We ran HSE06 (partly with r2SCAN force constants) + T-matrix and Boltzmann transport on a Zn dopant on a C site in 4H-carborundum (4H phase, C h-site, charge q = 0, 2 unpaired spins, defect density 1e20 cm⁻³) (remark: the same calculation in r2SCAN missed its lab check; leaves out scattering by the defect's spin or reorientation; from a small supercell, whose images affect the defect strongly) and found that its average mass-only phonon-defect scattering rate at 2 THz is 0.29 ns⁻¹, its average mass-only phonon-defect scattering rate at 3 THz is 1.8 ns⁻¹, its average mass-only phonon-defect scattering rate at 4 THz is 7.8 ns⁻¹, its average mass-only phonon-defect scattering rate at 6 THz is 120 ns⁻¹, its average mass-only phonon-defect scattering rate at 8 THz is 120 ns⁻¹ and its average mass-only phonon-defect scattering rate at 12 THz is 56 ns⁻¹.